First-principles data

Q: What does r2SCAN+rVV10 give for the (11-20) face of ordered Ga0.5Al0.5N (#160) (9.4 Å film)?
A: The electron affinity (EA) is 3.49 eV.

Q: What does DFT-LDA give for the (110) face of zinc-blende GaN (#216) (6.4 Å film)?
A: The electron affinity (EA) is 4.47 eV.
Measurements on GaN (wurtzite, P63mc) find an electron affinity of 4.1 eV (298 K).

Q: What does DFT (PBEsol) give for the (11-20) face of ordered Ga0.75Al0.25As (#156) (4.1 Å film)?
A: The electron affinity (EA) is 3.61 eV.

Task: estimate the HSE06@PBE result for the (100) face of In2AlP3 (indium aluminum phosphide) (#119) (8.1 Å film).
Answer: electron affinity (EA) 3.82 eV

Q: What does revTPSS give for a 2D slab of GeSb2Se4 (#160) (1 layer) (remark: doubtful)?
A: The electron affinity (EA) is 4.76 eV.

Q: What does HSE06@PBE give for the (100) surface of HfGeO4 (Cmmm) (16.5 Å film)?
A: The electron affinity (EA) is 6.51 eV.

Q: What does DFT (PBEsol) give for the (010) surface of ZnSiPAs (Cc) (11.6 Å film)?
A: The electron affinity (EA) is 4.62 eV.

Task: estimate the DFT (PBEsol) result for the (100) face of AgBiSCl2 (#63) (4.0 Å film).
Answer: electron affinity (EA) 4.26 eV

Q: What does DFT (PBEsol) give for the (010) face of Na3Ag2Cl5 (sodium silver chloride) (#71) (8.3 Å film)?
A: The electron affinity (EA) is 3.08 eV.

Task: estimate the DFT (PBE) result for the (001) face of Si (#12) (14.1 Å film, hydrogen-capped).
Answer: electron affinity (EA) 3.84 eV

Task: estimate the PBE+D4 result for the (100) face of NaAuO2 (sodium gold oxide) (#12) (6.0 Å film).
Answer: electron affinity (EA) 4.64 eV

Task: estimate the r2SCAN meta-GGA result for a 2D slab of ordered Sn0.75Ge0.25SSe (remark: doubtful).
Answer: electron affinity (EA) 5.61 eV

Task: estimate the DFT-LDA result for the (11-20) surface of LiBiO3 (R-3c) (5.4 Å film).
Answer: electron affinity (EA) 6.76 eV

Q: What does r2SCAN+rVV10 give for a 2D slab of 3R-MoSSe (#160) (1 layer) (remark: doubtful)?
A: The electron affinity (EA) is 4.43 eV.

Task: estimate the PBE+D3(BJ) result for the (11-20) surface of BaPbH6 (R-3m) (3.6 Å film).
Answer: electron affinity (EA) 3.50 eV

Task: estimate the DFT-LDA result for the (100) face of ordered Ge0.5Si0.5O2 (#113) (4.4 Å film).
Answer: electron affinity (EA) 4.29 eV